Relaxed structures from a DFT study of interstitial Ag at the Lomer edge dislocation in Ge (Fd-3m)

They can include metastable forms and reference structures, such as a clean host or a free molecule. Learned potentials proposed many of the starting structures, and made any amorphous part.

The defect in the dipole's cell (AgGe560, charge -1), relaxed in r2SCAN:
561
Lattice="19.962 -20.1924 -2.0262 19.9653 20.1924 1.9898 0 0 16.0607" pbc="T T T"
Ge 20.071 -18.014 -0.013
Ge 22.168 -16.58 -0.014
Ge 18.232 -16.479 0.016
Ge 20.495 -12.256 -0.013
Ge 24.496 -12.272 -0.02
Ge 16.583 -12.208 -0.011
Ge 12.654 -12.084 -0.01
Ge 26.561 -10.854 -0.022
Ge 10.641 -10.76 -0.008
Ge 14.658 -10.761 -0.011
Ge 18.555 -10.789 -0.012
Ge 22.501 -10.811 -0.018
Ge 8.641 -6.769 -0.006
Ge 12.637 -6.768 -0.01
Ge 16.514 -6.605 -0.011
Ge 20.39 -6.488 -0.017
Ge 24.423 -6.449 -0.021
Ge 28.539 -6.336 -0.025
Ge 32.635 -6.315 -0.027
Ge 10.639 -5.471 -0.008
Ge 6.777 -5.261 -0.006
Ge 14.502 -5.262 -0.01
Ge 18.35 -5.054 -0.014
Ge 22.33 -5.031 -0.018
Ge 26.394 -4.958 -0.022
Ge 34.786 -4.944 -0.029
Ge 30.569 -4.805 -0.026
Ge 9.406 -1.309 -0.007
Ge 11.895 -1.311 -0.008
Ge 31.479 -1.198 -0.026
Ge 5.661 -0.818 -0.002
Ge 15.653 -0.818 -0.013
Ge 1.666 -0.735 0
Ge 19.688 -0.741 -0.015
Ge 23.736 -0.683 -0.018
Ge 37.592 -0.617 -0.034
Ge 27.887 -0.54 -0.023
Ag 33.931 -0.502 -0.023
Ge 37.138 -2.065 1.945
Ge 19.68 -19.431 1.987
Ge 18.388 -15.088 2.018
Ge 22.339 -15.149 1.994
Ge 20.414 -13.667 2.005
Ge 24.425 -13.736 1.989
Ge 16.513 -13.58 1.996
Ge 10.64 -9.423 2
Ge 14.657 -9.42 1.997
Ge 18.554 -9.394 1.995
Ge 22.497 -9.362 1.99
Ge 26.558 -9.355 1.987
Ge 30.6 -9.341 1.984
Ge 8.626 -8.099 2.002
Ge 12.652 -8.098 1.998
Ge 16.581 -7.975 1.996
Ge 20.483 -7.915 1.992
Ge 24.497 -7.916 1.988
Ge 28.565 -7.845 1.989
Ge 10.641 -4.17 2
Ge 6.867 -3.9 2.002
Ge 14.419 -3.901 1.999
Ge 18.17 -3.635 1.992
Ge 22.152 -3.595 1.989
Ge 26.268 -3.489 1.984
Ge 34.901 -3.449 1.957
Ge 8.87 -2.595 2
Ge 12.416 -2.599 2.001
Ge 5.191 -2.214 2.004
Ge 16.096 -2.215 1.995
Ge 20.046 -2.151 1.992
Ge 24.068 -2.109 1.987
Ge 28.249 -1.985 1.991
Ge 32.819 -2.042 2.018
Ge 8.281 1.975 2.005
Ge 13.017 1.973 1.997
Ge 4.12 2.121 2.01
Ge 17.186 2.116 1.993
Ge 21.207 2.16 1.989
Ge 25.158 2.223 1.982
Ge 36.172 2.303 1.994
Ge 28.807 2.648 2.013
Ge 32.394 2.566 1.977
Ge 10.647 3.241 2.002
Ge 6.311 3.5 2.006
Ge 14.987 3.497 1.997
Ge 19.101 3.605 1.993
Ge 23.084 3.646 1.989
Ge 26.807 3.939 2.001
Ge 34.397 3.891 1.975
Ge 30.632 4.164 1.984
Ge 8.617 7.825 2.002
Ge 12.669 7.828 1.999
Ge 16.75 7.925 1.996
Ge 20.76 7.929 1.991
Ge 24.659 7.992 1.987
Ge 28.595 8.105 1.983
Ge 10.64 9.333 2.001
Ge 14.68 9.347 1.997
Ge 18.748 9.379 1.994
Ge 22.687 9.412 1.988
Ge 26.59 9.429 1.985
Ge 24.728 13.591 1.986
Ge 20.846 13.714 1.991
Ge 16.807 13.76 1.995
Ge 22.891 15.142 1.989
Ge 18.905 15.174 1.992
Ge 30.552 -3.352 2.061
Ge 20.04 -18.03 3.999
Ge 22.146 -16.588 3.996
Ge 18.168 -16.537 4
Ge 20.496 -12.25 4.01
Ge 24.495 -12.272 3.997
Ge 16.579 -12.208 4.002
Ge 12.654 -12.081 4.007
Ge 26.561 -10.855 3.995
Ge 10.64 -10.759 4.008
Ge 14.657 -10.758 4.006
Ge 18.553 -10.789 4.003
Ge 22.502 -10.807 4.002
Ge 8.641 -6.769 4.009
Ge 12.637 -6.767 4.006
Ge 16.514 -6.603 4.004
Ge 20.388 -6.487 3.999
Ge 24.421 -6.448 3.994
Ge 28.518 -6.363 4.023
Ge 32.649 -6.321 3.997
Ge 10.638 -5.471 4.008
Ge 6.777 -5.261 4.01
Ge 14.502 -5.261 4.006
Ge 18.349 -5.053 4
Ge 22.328 -5.031 3.997
Ge 26.392 -4.959 3.993
Ge 30.551 -4.869 4.038
Ge 34.798 -4.934 3.969
Ge 9.396 -1.308 4.008
Ge 11.889 -1.308 4.007
Ge 5.633 -0.818 4.013
Ge 15.652 -0.818 4.002
Ge 1.6 -0.736 4.013
Ge 19.686 -0.743 4
Ge 23.727 -0.691 3.995
Ge 37.484 -0.679 3.974
Ge 27.828 -0.558 3.991
Ge 33.364 -0.566 3.96
Ge 7.863 0.558 4.011
Ge 13.424 0.557 4.004
Ge 3.759 0.7 4.014
Ge 17.528 0.698 4
Ge 21.57 0.751 3.996
Ge 25.602 0.828 3.993
Ge 35.62 0.85 3.953
Ge 29.353 1.319 3.99
Ge 31.844 1.311 3.996
Ge 10.646 4.777 4.009
Ge 6.438 4.961 4.013
Ge 14.855 4.96 4.004
Ge 18.918 5.04 4
Ge 22.896 5.065 3.996
Ge 26.728 5.292 4.005
Ge 34.464 5.264 3.979
Ge 30.614 5.477 3.987
Ge 8.593 6.308 4.011
Ge 12.696 6.309 4.007
Ge 16.826 6.457 4.003
Ge 20.856 6.5 3.999
Ge 24.719 6.631 4.002
Ge 28.613 6.774 3.99
Ge 32.607 6.781 3.99
Ge 18.745 10.834 4
Ge 22.685 10.806 3.995
Ge 26.587 10.771 3.992
Ge 14.678 10.852 4.005
Ge 24.662 12.219 3.993
Ge 16.742 12.285 4
Ge 20.755 12.285 3.997
Ge 12.661 12.362 4.009
Ge 19.08 16.618 3.994
Ge 23.078 16.56 3.997
Ge 21.204 18.051 3.992
Ge 19.672 -19.437 6.007
Ge 22.326 -15.157 6.004
Ge 18.35 -15.124 6.008
Ge 20.391 -13.691 6.006
Ge 24.415 -13.744 5.999
Ge 16.51 -13.577 6.012
Ge 10.639 -9.422 6.016
Ge 14.657 -9.417 6.012
Ge 18.552 -9.394 6.01
Ge 22.501 -9.354 6.004
Ge 26.551 -9.367 6.012
Ge 30.603 -9.343 6
Ge 8.626 -8.098 6.017
Ge 12.651 -8.097 6.014
Ge 16.581 -7.973 6.012
Ge 20.481 -7.915 6.007
Ge 24.5 -7.913 6.003
Ge 28.555 -7.865 6.017
Ge 10.64 -4.17 6.015
Ge 6.864 -3.899 6.017
Ge 14.417 -3.899 6.014
Ge 18.169 -3.636 6.008
Ge 22.152 -3.596 6.004
Ge 26.267 -3.495 6
Ge 34.937 -3.49 5.99
Ge 30.598 -3.262 5.993
Ge 8.867 -2.595 6.015
Ge 12.413 -2.597 6.015
Ge 5.186 -2.215 6.02
Ge 16.095 -2.215 6.01
Ge 20.047 -2.151 6.008
Ge 24.069 -2.109 6.004
Ge 37.134 -2.098 5.983
Ge 28.238 -1.972 6
Ge 32.969 -1.964 5.986
Ge 8.272 1.973 6.019
Ge 13.015 1.973 6.012
Ge 4.101 2.116 6.023
Ge 17.186 2.116 6.008
Ge 21.207 2.159 6.004
Ge 25.155 2.223 6.002
Ge 36.056 2.226 5.982
Ge 28.832 2.607 5.998
Ge 32.378 2.602 5.997
Ge 10.643 3.239 6.015
Ge 6.299 3.497 6.019
Ge 14.986 3.497 6.012
Ge 19.101 3.604 6.008
Ge 23.082 3.647 6.005
Ge 26.829 3.913 6
Ge 34.379 3.911 5.993
Ge 30.607 4.179 5.997
Ge 8.617 7.824 6.019
Ge 12.67 7.827 6.015
Ge 16.751 7.924 6.011
Ge 20.759 7.93 6.005
Ge 24.654 7.998 6.007
Ge 28.595 8.107 5.998
Ge 10.641 9.33 6.017
Ge 14.681 9.346 6.012
Ge 18.748 9.38 6.008
Ge 22.683 9.416 6.006
Ge 26.589 9.431 6
Ge 24.73 13.59 6.001
Ge 20.846 13.716 6.003
Ge 16.811 13.757 6.005
Ge 22.892 15.141 6.003
Ge 18.906 15.177 6
Ge 20.04 -18.03 8.015
Ge 22.146 -16.588 8.011
Ge 18.167 -16.537 8.016
Ge 20.494 -12.252 8.004
Ge 24.487 -12.284 8.008
Ge 16.578 -12.208 8.021
Ge 12.654 -12.081 8.02
Ge 26.55 -10.875 8.006
Ge 10.64 -10.759 8.023
Ge 14.656 -10.758 8.019
Ge 18.552 -10.79 8.017
Ge 22.501 -10.81 8.005
Ge 8.641 -6.768 8.025
Ge 12.637 -6.767 8.022
Ge 16.514 -6.603 8.02
Ge 20.389 -6.488 8.014
Ge 24.424 -6.449 8.01
Ge 28.547 -6.322 8.006
Ge 32.653 -6.312 8.003
Ge 10.639 -5.471 8.023
Ge 6.777 -5.26 8.025
Ge 14.502 -5.261 8.021
Ge 18.351 -5.053 8.016
Ge 22.331 -5.031 8.013
Ge 26.396 -4.957 8.009
Ge 34.807 -4.951 8.002
Ge 30.597 -4.784 8.005
Ge 9.394 -1.308 8.023
Ge 11.887 -1.307 8.023
Ge 5.629 -0.818 8.028
Ge 15.652 -0.818 8.017
Ge 1.595 -0.74 8.03
Ge 19.685 -0.743 8.016
Ge 23.727 -0.691 8.012
Ge 37.479 -0.686 7.997
Ge 27.832 -0.556 8.009
Ge 33.377 -0.556 8.002
Ge 7.859 0.557 8.026
Ge 13.423 0.557 8.019
Ge 3.753 0.698 8.03
Ge 17.528 0.698 8.016
Ge 21.57 0.752 8.013
Ge 25.603 0.826 8.011
Ge 35.608 0.836 8
Ge 29.358 1.319 8.005
Ge 31.851 1.318 8.005
Ge 10.644 4.774 8.023
Ge 6.431 4.957 8.026
Ge 14.855 4.959 8.019
Ge 18.92 5.039 8.015
Ge 22.896 5.065 8.012
Ge 26.742 5.274 8.007
Ge 34.465 5.269 8.003
Ge 30.606 5.48 8.005
Ge 8.59 6.303 8.024
Ge 12.696 6.306 8.021
Ge 16.828 6.455 8.018
Ge 20.857 6.501 8.014
Ge 24.73 6.619 8.009
Ge 28.608 6.778 8.007
Ge 32.602 6.779 8.003
Ge 14.683 10.846 8.024
Ge 18.746 10.834 8.015
Ge 22.681 10.813 8.01
Ge 26.588 10.771 8.008
Ge 24.663 12.218 8.009
Ge 16.743 12.285 8.015
Ge 20.752 12.29 8.012
Ge 12.67 12.357 8.025
Ge 19.088 16.605 8.013
Ge 23.075 16.559 8.012
Ge 21.197 18.046 8.01
Ge 19.68 -19.431 10.027
Ge 22.336 -15.152 10.018
Ge 18.387 -15.089 10
Ge 20.413 -13.668 10.008
Ge 24.421 -13.742 10.016
Ge 16.513 -13.581 10.028
Ge 10.64 -9.424 10.031
Ge 14.656 -9.42 10.028
Ge 18.554 -9.395 10.025
Ge 22.496 -9.363 10.016
Ge 26.55 -9.369 10.002
Ge 30.602 -9.344 10.009
Ge 8.626 -8.1 10.032
Ge 12.651 -8.098 10.029
Ge 16.581 -7.976 10.026
Ge 20.482 -7.916 10.022
Ge 24.496 -7.919 10.015
Ge 28.555 -7.866 9.994
Ge 10.64 -4.169 10.031
Ge 6.864 -3.899 10.032
Ge 14.417 -3.899 10.029
Ge 18.169 -3.636 10.024
Ge 22.152 -3.597 10.02
Ge 26.267 -3.495 10.016
Ge 34.937 -3.49 10.013
Ge 30.598 -3.263 10.017
Ge 8.867 -2.595 10.031
Ge 12.413 -2.596 10.03
Ge 5.186 -2.215 10.036
Ge 16.095 -2.215 10.025
Ge 20.047 -2.151 10.023
Ge 24.069 -2.109 10.021
Ge 37.134 -2.098 10.011
Ge 28.238 -1.972 10.017
Ge 32.968 -1.966 10.018
Ge 8.272 1.973 10.034
Ge 13.015 1.973 10.027
Ge 4.1 2.116 10.038
Ge 17.186 2.116 10.023
Ge 21.207 2.159 10.021
Ge 25.155 2.223 10.019
Ge 36.056 2.226 10.018
Ge 28.833 2.607 10.013
Ge 32.378 2.602 10.013
Ge 10.643 3.239 10.03
Ge 6.299 3.496 10.033
Ge 14.986 3.497 10.027
Ge 19.101 3.605 10.023
Ge 23.081 3.648 10.02
Ge 26.829 3.913 10.014
Ge 34.379 3.911 10.014
Ge 30.607 4.179 10.013
Ge 8.617 7.82 10.031
Ge 12.671 7.823 10.029
Ge 16.754 7.921 10.026
Ge 20.76 7.93 10.021
Ge 24.654 7.998 10.01
Ge 28.595 8.107 10.016
Ge 10.643 9.326 10.03
Ge 14.685 9.34 10.027
Ge 18.749 9.38 10.024
Ge 22.683 9.416 10.014
Ge 26.589 9.43 10.016
Ge 24.73 13.59 10.016
Ge 16.82 13.749 10.026
Ge 20.849 13.714 10.023
Ge 22.892 15.142 10.019
Ge 18.908 15.173 10.023
Ge 20.07 -18.016 12.028
Ge 22.167 -16.582 12.024
Ge 18.231 -16.48 12.001
Ge 20.494 -12.256 12.027
Ge 24.495 -12.274 12.023
Ge 16.582 -12.208 12.035
Ge 12.654 -12.085 12.038
Ge 26.56 -10.856 12.02
Ge 10.641 -10.761 12.038
Ge 14.657 -10.761 12.035
Ge 18.555 -10.789 12.032
Ge 22.5 -10.811 12.025
Ge 8.641 -6.769 12.04
Ge 12.637 -6.768 12.037
Ge 16.514 -6.605 12.034
Ge 20.388 -6.488 12.029
Ge 24.419 -6.451 12.023
Ge 28.517 -6.364 11.989
Ge 32.649 -6.322 12.009
Ge 10.638 -5.471 12.038
Ge 6.777 -5.261 12.04
Ge 14.502 -5.262 12.036
Ge 18.35 -5.054 12.031
Ge 22.328 -5.032 12.028
Ge 26.391 -4.962 12.022
Ge 30.551 -4.87 11.973
Ge 34.797 -4.935 12.034
Ge 9.396 -1.308 12.038
Ge 11.889 -1.308 12.038
Ge 5.633 -0.818 12.044
Ge 15.652 -0.818 12.033
Ge 1.6 -0.737 12.048
Ge 19.685 -0.742 12.031
Ge 23.727 -0.69 12.029
Ge 37.483 -0.679 12.021
Ge 27.827 -0.557 12.026
Ge 33.362 -0.567 12.044
Ge 7.863 0.558 12.042
Ge 13.424 0.557 12.035
Ge 3.759 0.7 12.046
Ge 17.528 0.698 12.031
Ge 21.57 0.751 12.029
Ge 25.602 0.828 12.028
Ge 35.619 0.85 12.046
Ge 29.353 1.319 12.021
Ge 31.844 1.312 12.016
Ge 10.646 4.774 12.038
Ge 6.437 4.959 12.04
Ge 14.856 4.959 12.035
Ge 18.919 5.039 12.031
Ge 22.896 5.065 12.028
Ge 26.728 5.293 12.009
Ge 34.464 5.264 12.028
Ge 30.614 5.477 12.024
Ge 8.593 6.305 12.038
Ge 12.697 6.306 12.037
Ge 16.828 6.456 12.034
Ge 20.857 6.5 12.03
Ge 24.72 6.632 12.016
Ge 28.613 6.774 12.024
Ge 32.607 6.781 12.017
Ge 14.683 10.845 12.032
Ge 18.747 10.834 12.033
Ge 22.685 10.806 12.026
Ge 26.588 10.771 12.024
Ge 24.663 12.218 12.024
Ge 16.744 12.285 12.037
Ge 20.756 12.286 12.03
Ge 12.67 12.355 12.033
Ge 19.088 16.606 12.034
Ge 23.075 16.559 12.028
Ge 21.197 18.046 12.03
Ge 30.55 -3.35 13.947
Ge 19.769 -19.429 14.038
Ge 18.378 -15.102 14.039
Ge 22.338 -15.15 14.035
Ge 20.407 -13.676 14.037
Ge 24.425 -13.737 14.032
Ge 16.515 -13.58 14.042
Ge 10.64 -9.423 14.046
Ge 14.657 -9.421 14.043
Ge 18.555 -9.395 14.04
Ge 22.498 -9.362 14.034
Ge 26.558 -9.356 14.028
Ge 30.6 -9.342 14.025
Ge 8.626 -8.1 14.047
Ge 12.652 -8.099 14.044
Ge 16.582 -7.976 14.042
Ge 20.483 -7.916 14.037
Ge 24.497 -7.916 14.032
Ge 28.564 -7.846 14.022
Ge 10.641 -4.17 14.046
Ge 6.867 -3.9 14.047
Ge 14.419 -3.901 14.043
Ge 18.169 -3.636 14.039
Ge 22.152 -3.595 14.036
Ge 26.266 -3.491 14.03
Ge 34.9 -3.449 14.046
Ge 8.87 -2.595 14.046
Ge 12.416 -2.599 14.044
Ge 16.096 -2.215 14.04
Ge 20.046 -2.151 14.039
Ge 24.068 -2.109 14.037
Ge 37.138 -2.067 14.049
Ge 28.247 -1.986 14.023
Ge 32.817 -2.04 13.989
Ge 8.281 1.974 14.048
Ge 13.017 1.973 14.043
Ge 17.186 2.116 14.039
Ge 21.207 2.16 14.036
Ge 25.159 2.223 14.039
Ge 36.171 2.302 14.006
Ge 28.807 2.649 13.998
Ge 32.394 2.566 14.036
Ge 10.647 3.24 14.045
Ge 6.311 3.499 14.048
Ge 14.987 3.497 14.043
Ge 19.101 3.605 14.039
Ge 23.084 3.645 14.036
Ge 26.807 3.939 14.012
Ge 34.397 3.891 14.032
Ge 30.632 4.164 14.028
Ge 8.617 7.824 14.046
Ge 12.67 7.826 14.044
Ge 16.751 7.924 14.041
Ge 20.761 7.929 14.037
Ge 24.659 7.992 14.031
Ge 28.595 8.105 14.031
Ge 10.641 9.33 14.044
Ge 14.681 9.346 14.043
Ge 18.749 9.379 14.04
Ge 22.687 9.412 14.033
Ge 26.59 9.429 14.031
Ge 24.73 13.59 14.031
Ge 20.847 13.715 14.039
Ge 16.811 13.757 14.047
Ge 22.892 15.141 14.035
Ge 18.906 15.176 14.045
Ge 5.191 -2.214 14.053
Ge 4.119 2.121 14.051
Ge 13.425 0.557 16.05
Ge 17.529 0.698 16.046
Ge 21.573 0.751 16.043
Ge 25.628 0.817 16.041
Ge 35.847 1.007 16.03
Ge 31.805 1.291 16.037
Ge 29.309 1.431 16.035
Ge 14.855 4.96 16.05
Ge 18.919 5.04 16.046
Ge 22.898 5.065 16.043
Ge 26.739 5.279 16.037
Ge 34.469 5.263 16.034
Ge 30.613 5.468 16.036
Ge 16.827 6.457 16.049
Ge 20.858 6.5 16.045
Ge 24.729 6.622 16.039
Ge 28.616 6.771 16.037
Ge 32.606 6.774 16.034
Ge 18.745 10.834 16.048
Ge 22.685 10.806 16.041
Ge 26.587 10.771 16.039
Ge 24.662 12.219 16.039
Ge 20.755 12.285 16.044
Ge 12.66 12.361 16.05
Ge 23.078 16.559 16.042
Ge 21.204 18.051 16.048
Ge 7.88 0.559 16.057
Ge 3.8 0.704 16.061
Ge 10.646 4.776 16.053
Ge 6.438 4.961 16.057
Ge 8.593 6.308 16.055
Ge 12.696 6.309 16.052
Ge 14.678 10.852 16.05
Ge 16.741 12.285 16.051
Ge 19.081 16.616 16.051
